First-principles data

monoclinic hafnia, substitutional Ca on the Hf site complexed with substitutional W on the Hf site, most stable geometry for each charge state by r2SCAN (remark: the supercell may bias an open shell's anisotropy; not checked against measurements) => strain derivative of the defect formation energy, dE_f/dε, for biaxial tension in the (001) plane, q = -2, EF at the VBM -155 meV/%, formation energy change per unit tensile strain under [100] uniaxial stress, q = -2, EF at the valence band maximum -123 meV/%
alpha-Al2O3 (R-3c), Re on Al's site, in its lowest form at each charge by HSE06 (remark: the supercell may bias an open shell's anisotropy; not checked against measurements) => strain derivative of the defect formation energy, dE_f/dε, for biaxial tension in the (001) plane, q = +1, EF at the VBM -125 meV/%, formation energy change per unit tensile strain under [100] uniaxial stress, q = +1, EF at the valence band maximum -44 meV/%
monoclinic gallium(III) oxide, substitutional Mg on the Ga site complexed with substitutional Sn on the Ga site, most stable geometry for each charge state by HSEsol (remark: the supercell may bias an open shell's anisotropy; not checked against measurements) => strain derivative of the defect formation energy, dE_f/dε, for biaxial tension in the (001) plane, q = +1, EF at the VBM -156 meV/%, formation energy change per unit tensile strain under [100] uniaxial stress, q = +1, EF at the valence band maximum -31 meV/%